Simulation summary

HISS predicts that Pt2Pd5Al [#55] has a density of electronic states g(E) within roughly 0.4 eV on either side of the Fermi level of 0.624 states/eV per atom.
SevenNet-l3i5 (machine-learned potential) gives Sc8Pd4AgHgIn2 [#10] a bulk modulus of 83 GPa.
PET-OMat-S (machine-learned potential) gives PtPdV6Si3Ge [#6] a S-wave velocity of the polycrystalline material of 2.676 km s⁻¹ and a θD^el of 373.5 K.
GW (G0W0@HSE06) predicts that Ge8Se2TeS5 [#8] (remark: doubtful) has a median optical excitation energy of 1.980 eV.
HSE predicts that a sheet of SnAs has an IP of 5.75 eV.
GGA-PBEsol gives the (100) face of IrGe [#62] (5.6 Å film) an E_vac − EF of 5.02 eV.
HSE12+SOC gives the (11-20) face of KNaHg2Br6 [#148] (3.6 Å film) (remark: doubtful: it includes the strain energy of another functional's geometry) a γ_surf of 0.05 J m⁻².
PET-OMat-S (machine-learned potential) predicts that SrScAgTe3 [#11] has a bulk modulus of 34 GPa.
r²SCAN gives Ca2Au3InGa4 [#115] a volume per atom of 20.8 Å³ per atom.
GGA-PBEsol gives a neutral As vacancy in BaNbNiAs2 [I-4m2] (25-atom cell) a density of electronic states g(E) within roughly 0.4 eV on either side of the Fermi level of 0.740 states/eV per atom.
GGA-PBEsol gives the point defect Si_Al (2-fold site) in RuAl5 [#140] (2.5% Si) a density of electronic states g(E) within roughly 0.4 eV on either side of the Fermi level of 0.438 states/eV per atom.
GGA-PBEsol gives the (110) surface of Mg4RhNi [P4/mmm] (4.4 Å film) a density of electronic states g(E) within roughly 0.2 eV on either side of the Fermi level of 0.648 states/eV per atom.
HSE12s predicts that In2Ga5As6Sb [Imm2] has a theoretical largest energy gap near the Fermi level of 0.527 eV and a theoretical gap between the highest occupied and lowest unoccupied levels of 0.527 eV.
evGW0@r2SCAN predicts that the neutral point defect V_Se in Tl2HgSe2 [#14] (30-atom cell) has a theoretical largest energy gap near the Fermi level of 1.416 eV and a theoretical gap between the highest occupied and lowest unoccupied levels of 1.416 eV.
GGA-PBEsol predicts that the (100) face of TaCo3 [#139] (9.0 Å film) has a density of electronic states g(E) within roughly 0.2 eV on either side of the Fermi level of 1.266 states/eV per atom, a spin polarization near the Fermi level of -41.01 % and a largest on-site spin moment of 1.522 Bohr magnetons.
r2SCAN+D4 gives As substituting for P (site 1 of 2) in La4SbP2Se [P2/m] (1 in 8) a ΔE_sub of -0.02 eV.
r²SCAN predicts that the (100) face of SrAuGa2Sn [#44] (6.5 Å film) (remark: doubtful) has a density of electronic states g(E) within roughly 0.2 eV on either side of the Fermi level of 0.560 states/eV per atom.
GGA-PBEsol predicts that NaCuBrI [#156] has a theoretical min. direct gap of 1.345 eV.
r2SCAN+D3(BJ) gives the point defect Ge_Si (8-fold site) in ScRh3Si7 [#167] (1 in 28) (remark: doubtful: it includes the strain energy of another functional's geometry) a ΔE_sub of 0.47 eV.
r²SCAN gives the (110) face of HfTa2Mn3 [#123] (6.5 Å film) an average nearest-neighbour interatomic distance of 2.611 Å, a separation of the film's two opposite outermost atomic planes of 4.722 Å and a minimum atomic pair distance r_min of 2.553 Å.
GGA-PBEsol gives the neutral point defect V_Mo in MoRh2Al [#123] (32-atom cell) a density of electronic states g(E) within roughly 0.4 eV on either side of the Fermi level of 0.527 states/eV per atom.
GGA-PBEsol predicts that RbTl2NbSe4 [#121] has an onset of the high-absorption region (α ≥ 10/μm) of 2.263 eV, a R at 589 nm of 33.84 %, a RI at 589 nm of 3.771, an optical extinction coefficient at a wavelength of 589 nm of 0.193, a RI at 193 nm of 1.087 and an optical extinction coefficient at a wavelength of 193 nm of 1.712.
optPBE-vdW predicts that the (100) surface of Y2IrNi [P21/m] (10.4 Å film) (remark: doubtful: it includes the strain energy of another functional's geometry) has a γ_surf of 1.07 J m⁻².
r2SCAN+SOC predicts that the (010) surface of Ag2TlAsS4 [I222] (6.8 Å film) (remark: doubtful: it includes the strain energy of another functional's geometry) has a γ_surf of 0.19 J m⁻².